With WC, we obtain for B2 PdMn in Pm-3m (-2.4% isotropic strain within the (001) plane) (remark: not the ground state) a density of states within about 0.2 eV of the Fermi energy of 0.532 states/eV per atom, a mean Fermi velocity ⟨vF⟩ of 4.864 10⁵ m/s, a spin polarization ratio near the Fermi energy of -52.88 %, a maximum local spin moment of 3.790 μ_B, a magnetocrystalline anisotropy K per atom (K > 0 for an easy axis) of -0.064 meV per atom and a MCA energy density (+ easy axis, − easy plane) of -0.698 MJ/m³. When unstrained PdMn (P4/mmm) is measured, the ordered moment is 4.4 μB (for Mn, neutron diffraction).

Calculations on alpha-MoB (uniaxial strain ∥ [001]: -1.5%) with DFT-r2SCAN yield a density of states within about 0.2 eV of the Fermi energy of 0.311 states/eV per atom, an E(ε) − E(0) of 3.761 meV per atom and a tension-positive uniaxial stress of -7.518 GPa.

Calculations on In5PAs4 in R-3m with DFT-PBEsol (remark: doubtful) yield a density of states within about 0.2 eV of the Fermi energy of 0.507 states/eV per atom.

With DFT-r2SCAN, we obtain for La2NiO4 in I4/mmm (remark: not the ground state) a density of states within about 0.2 eV of the Fermi energy of 0.035 states/eV per atom, a spin polarization ratio near the Fermi energy of 39.34 % and a maximum local spin moment of 1.659 μ_B. In experiments on La2NiO4 (phase not stated), the ordered moment is 1.68 μB (for Ni, neutron diffraction).

With DFT-PBEsol, we obtain for AuYSi in P6₃/mmc (using the YCuSi cell parameters) a density of states within about 0.2 eV of the Fermi energy of 0.387 states/eV per atom, an arithmetic mean of the Voigt and Reuss shear moduli of 73.60 GPa, a modulus of elasticity (Hill average) of 192.8 GPa, a C11 of 338.6 GPa, a C12 of 165.2 GPa and a C13 of 126.9 GPa.

With DFT-r2SCAN, we obtain for NbTaN in Cm (-1.5% isotropic strain within the (001) plane) a density of states within about 0.2 eV of the Fermi energy of 0.349 states/eV per atom and an avg. in-plane stress (+ = tension) of -7.231 GPa.

With optB88-vdW, we obtain for GaAgTi in P6₃/mmc (+1.5% isotropic strain within the (0001) plane) a density of states within about 0.2 eV of the Fermi energy of 0.911 states/eV per atom.

Calculations on Pd₂TiZrSi₄ in Pm (-0.75% isotropic strain within the (001) plane) with DFT (LDA) yield a density of states within about 0.2 eV of the Fermi energy of 0.433 states/eV per atom.

Calculations on NiPd₃Ge₄ in Pm with DFT-r2SCAN yield a density of states within about 0.2 eV of the Fermi energy of 0.307 states/eV per atom.

With rMS-RPBEl, we obtain for Mo₃W₂Ta₃ in Imm2 (+1% isotropic strain within the (010) plane) a density of states within about 0.2 eV of the Fermi energy of 0.522 states/eV per atom.

With DFT-PBEsol, we obtain for Hf2VC2N in Imm2 (on the lattice of Hf2NbC2N) a density of states within about 0.2 eV of the Fermi energy of 0.426 states/eV per atom.

With DFT (LDA), we obtain for MoTa₂S₄Se₂ in P3m1 a density of states within about 0.2 eV of the Fermi energy of 0.585 states/eV per atom.

With DFT-PBEsol, we obtain for PtPd₂CoTe₆ in R-3 (under an applied pressure of 0.5 GPa) (remark: doubtful) a density of states within about 0.2 eV of the Fermi energy of 0.477 states/eV per atom.

With mBEEF, we obtain for HfNi in R-3m a density of states within about 0.2 eV of the Fermi energy of 0.633 states/eV per atom, a mean Fermi velocity ⟨vF⟩ of 4.836 10⁵ m/s and an E − E(P31m) of 261.0 meV per atom.

Calculations on SnZn₈ in I4/mmm (using the Cu₈Sn cell parameters) with DFT-HSE06 yield a density of states within about 0.2 eV of the Fermi energy of 0.225 states/eV per atom.

Calculations on Hf₃STe₅ in P3m1 with r²SCAN+D3(BJ) yield a density of states within about 0.2 eV of the Fermi energy of 0.166 states/eV per atom.

Calculations on Ni₂Pt₂Co₃Mn in P-4m2 with vdW-DF-cx yield a density of states within about 0.2 eV of the Fermi energy of 1.117 states/eV per atom, a spin polarization ratio near the Fermi energy of -21.99 % and a maximum local spin moment of 3.269 μ_B.

With DFT (LDA), we obtain for Ag₂Sr₂PSb in P-6m2 (under an applied pressure of 1.5 GPa) a density of states within about 0.2 eV of the Fermi energy of 0.042 states/eV per atom.

Calculations on Ti4PbC2Se in P-6m2 with r²SCAN+rVV10 yield a density of states within about 0.2 eV of the Fermi energy of 0.447 states/eV per atom.

With WC, we obtain for Ru₃IrZr₂ in R-3m (+1.5% isotropic strain within the (0001) plane) (remark: doubtful: the average over energy may be far from the value at the Fermi level itself, and can even change the other way) a density of states within about 0.2 eV of the Fermi energy of 1.197 states/eV per atom.

With rSCAN, we obtain for RuPtPdNi5 in P4/mmm a density of states within about 0.2 eV of the Fermi energy of 1.431 states/eV per atom.

Calculations on Ga₂Ni₂Sr in I4/mmm with DFT-PBEsol yield a density of states within about 0.2 eV of the Fermi energy of 0.727 states/eV per atom, an arithmetic mean of the Voigt and Reuss shear moduli of 19.48 GPa, a modulus of elasticity (Hill average) of 53.33 GPa, a C11 of 104.8 GPa, a C12 of 33.60 GPa and a C13 of 62.45 GPa.

With DFT-r2SCAN, we obtain for CuCa₂O₃ in Immm a density of states within about 0.2 eV of the Fermi energy of 0.115 states/eV per atom.

Calculations on SnSiAs₂ in I-42d with rMS-RPBEl yield a density of states within about 0.2 eV of the Fermi energy of 0.082 states/eV per atom.

With MS-PBEl, we obtain for ZrTi3Ge2 in Fmm2 a density of states within about 0.2 eV of the Fermi energy of 0.516 states/eV per atom.

Calculations on Pd2In3 in P-3m1 (+2.4% biaxial strain in the (0001) plane) with rSCAN yield a density of states within about 0.2 eV of the Fermi energy of 0.295 states/eV per atom.

With TPSS, we obtain for AlCuTi₂ in Pmmm a density of states within about 0.2 eV of the Fermi energy of 0.875 states/eV per atom.

Calculations on NbS in P-6m2 (+2% biaxial strain in the (10-10) plane) with r²SCAN+rVV10+SOC yield a density of states within about 0.2 eV of the Fermi energy of 0.619 states/eV per atom, a mean Fermi velocity ⟨vF⟩ of 5.748 10⁵ m/s, an E(ε) − E(0) of 14.22 meV per atom and an avg. in-plane stress (+ = tension) of 7.121 GPa.

With PBEsol+D3(BJ), we obtain for Al8Ge in I4/mmm a density of states within about 0.2 eV of the Fermi energy of 0.395 states/eV per atom.

Calculations on Ni3Sn in P63/mmc (+2% uniaxial strain along [0001]) with DFT-PBEsol yield a density of states within about 0.2 eV of the Fermi energy of 0.619 states/eV per atom, an E(ε) − E(0) of 3.931 meV per atom and a tension-positive uniaxial stress of 5.027 GPa.

Calculations on Rh₂BaSb₂ in I4/mmm with r²SCAN+rVV10 yield a density of states within about 0.2 eV of the Fermi energy of 0.811 states/eV per atom.

With r²SCAN+SOC, we obtain for ZnMgCa₂N in P4/mmm a density of states within about 0.2 eV of the Fermi energy of 0.538 states/eV per atom.